Computed values

Mn$_{3}$Sn (space group #194), nonmagnetic calculation; DFT (PBE); electronic density of states near the Fermi level (within about 0.2 eV): 2.397 states/eV per atom
As$_{2}$Na$_{3}$Sc (space group #65), 4 GPa; DFT (PBE); electronic density of states near the Fermi level (within about 0.2 eV): 0.321 states/eV per atom
CoGa$_{5}$Ti (space group #123), under uniaxial strain of -2% in the [001] direction; DFT (PBEsol); electronic density of states near the Fermi level (within about 0.2 eV): 0.436 states/eV per atom
AuGa$_{8}$Sb (space group #21); DFT (PBEsol); electronic density of states near the Fermi level (within about 0.2 eV): 0.330 states/eV per atom
As$_{2}$Mo (space group #12), shear strain of +5.4% between the [001] and [010] directions; DFT-LDA; electronic density of states near the Fermi level (within about 0.2 eV): 0.322 states/eV per atom; strain energy: 11.59 meV atom⁻¹; shearing stress (τ): 4.159 GPa
C$_{2}$Ge$_{2}$PbSi$_{3}$ (space group #156); GFN1-xTB (tight binding); electronic density of states near the Fermi level (within about 0.2 eV): 0.211 states/eV per atom
GeHgIr$_{4}$Mn$_{2}$ (space group #166); DFT-LDA; electronic density of states near the Fermi level (within about 0.2 eV): 0.602 states/eV per atom; spin polarisation of the electronic states near the Fermi level: 83.95 %; largest local spin magnetic moment μ$_{spin}$: 3.218 μB
HfMoS$_{3}$Te (space group #156), +1% biaxial strain parallel to (0001); rev-vdW-DF2; electronic density of states near the Fermi level (within about 0.2 eV): 0.274 states/eV per atom; strain energy: 2.681 meV atom⁻¹; ⟨σ$_{∥}$⟩ (tension positive): 2.022 GPa
rock-salt NZr (space group #225); r2SCAN meta-GGA (remark: doubtful); electronic density of states near the Fermi level (within about 0.2 eV): 0.309 states/eV per atom
AuCuIn (space group #216), lattice fixed to that of AuAgIn; DFT (PBE); electronic density of states near the Fermi level (within about 0.2 eV): 0.428 states/eV per atom
Al$_{4}$Sr (space group #139); r2SCAN meta-GGA; electronic density of states near the Fermi level (within about 0.2 eV): 0.231 states/eV per atom
Ru2PtNi (space group P2/m); r2SCAN meta-GGA; electronic density of states near the Fermi level (within about 0.2 eV): 1.446 states/eV per atom; average Fermi velocity: 3.177 10⁵ m/s